Calculated properties

cubic Hf₃P₄ (No. 220) | r2SCAN meta-GGA | ΔHf -1.1 eV/atom